First-principles data

AlMg₅Ca₆ [Immm] | PET-MAD-S 1.6 (machine-learned potential) | bulk modulus: 27 GPa
BaAg2BSe4 [I-42m] | SevenNet-0 (machine-learned potential) | bulk modulus: 40 GPa
AlMoWTi [F4̄3m] | PET-OMAD-S (machine-learned potential) | bulk modulus: 192 GPa
SnMg₄Se₅ [Imm2] | PET-OMat-S (machine-learned potential) | bulk modulus: 40 GPa
SrBa₃LiB₃N₆ [R3̄m] | PET-OMAD-S (machine-learned potential) | bulk modulus: 68 GPa
Ti₄Zr₂HfSc [Amm2] | MACE-MPA-0 (machine-learned potential) | bulk modulus: 106 GPa
ordered AlP₀.₄Sb₀.₆ [Imm2] | GGA-PBEsol | bulk modulus: 64 GPa
V [Im3̄m] | PET-OMat-S (machine-learned potential) | bulk modulus: 166 GPa [observed: bulk modulus 155.6 GPa (bcc, 298 K, derived from single-crystal elastic constants)]
IrV₃TiZr [R3m] | r²SCAN | bulk modulus: 193 GPa
CuAg3V4O12 [Immm] | PET-MAD-S 1.6 (machine-learned potential) | bulk modulus: 222 GPa
Ni₃FeB₂ [Fmm2] | PET-OMat-S (machine-learned potential) | bulk modulus: 246 GPa
HfZr7N8 [P-6m2] | MACE-MPA-0 (machine-learned potential) | bulk modulus: 233 GPa
AlRu₄Hf₃ [Pmmm] | GGA-PBEsol | bulk modulus: 215 GPa
PdRh₄V₅ [P4/mmm] | PET-OMAD-S (machine-learned potential) | bulk modulus: 229 GPa
Sn₂CuAu₃Ag₅ [Cm] | PET-OMat-S (machine-learned potential) | bulk modulus: 74 GPa
Pd₄PtCu₃Fe [Fmm2] | EAM (force field) | bulk modulus: 150 GPa